First-principles data

compound & system & theory & remark & result \\
\hline
hydroxylated anatase TiO2(001) surface (4.7 terminal OH/nm²) & N atom (in C4H12N, which has no bond to the surface; bonded to 3 H and C; donating 2 H bonds to O) of reacted BuNH2 (turned into C4H12N (with H from the slab, with no bond to the surface)), coverage = 0.78/nm2 & r2SCAN ΔSCF on r2SCAN+rVV10 geometries & not checked against measurements; the real surface's full reconstruction is left out; other products may be lower & core-level N 1s binding-energy shift (relative to N bonded to 2 H and C in gaseous BuNH2) 2.49 eV; initial-state part of the N 1s shift (relative to N bonded to 2 H and C in gaseous BuNH2) 3.93 eV; final-state (screening) part of the N 1s shift (relative to N bonded to 2 H and C in gaseous BuNH2) -1.44 eV \\
bare cubic TaN(100), distorted & O atom (in C5H7O; bonded to C, and to Ta of the surface) of reacted acetylacetone (enol) (split into C5H7O (on Ta) and OH (on Ta)), coverage 0.65 per nm² & RPBE ΔSCF on r2SCAN+rVV10 geometries & not checked against measurements; the thin slab distorts; the surface is metastable, as it has a lower form; the slab is probably too thin, so it may be 0.4 eV off; other products may be lower & core-level O 1s binding-energy shift (relative to O bonded to C in gaseous Hacac, after adding the adsorbate-free surface's work function) -2.47 eV \\
β-Si3N4(0001) surface with 6.0 NH2 and 6.0 NH groups per nm² & N atom (in F4H2MoN; bonded to 2 H and Mo) of the adsorbed product of the step N-MoF5* + NH3 → N-MoF4(NH2)* + HF (earlier: MoF6 binds at N-H and loses F as HF), coverage = 0.67/nm2 & PBEsol ΔSCF on r2SCAN+rVV10 geometries & its lab check passed, but had no case like this; the product may have lower forms; less sure, as electrons probably drifted into a level that the hole pulls down & nitrogen 1s ionisation energy referred to the adsorbate-free surface's vacuum level after calibration against a single measured line 401.94 eV; binding energy offset of the nitrogen 1s photoemission peak from the substrate's own peak 1.39 eV \\
Sb(HO2)(OH)5⁻ (aq) & octahedral, singlet, ligand bound by 1 O, protonated at O; ligand, in any protonation state: peroxide & B3LYP-D4/C-PCM with no outer waters & - & highest normal-mode frequency (harmonic) 3778 cm-1 \\